First-principles data

Within PBEsol+DMFT, δ-Al3Ni2 (P-3m1) is found to have a largest lasting moment of a d shell in the paramagnet of 0.035 μB and a largest instantaneous moment of a d shell of 0.937 μB.